Compound	Space group	Method	V/N [Å3/atom]
tetragonal CaCdMgSi2	I-4m2	MS-PBEl	21.6
BaMgBiH	P3m1	r2SCAN meta-GGA	26.9
CaLa2AlO	P4/mmm	AM05	24.0
monoclinic Fe4CoNiB4	C2/m	HSE03	9.2
orthorhombic ordered CsSnCl2.5I0.5	Amm2	SevenNet-l3i5 (machine-learned potential)	38.6
cubic Sc6Al2O	Fm-3m	GGA-PBEsol	18.6
CdB2PbO6	R-3	PET-OMat-S (machine-learned potential)	11.8
CdHg2Zn2Se5	R3m	Stillinger-Weber (force field)	25.7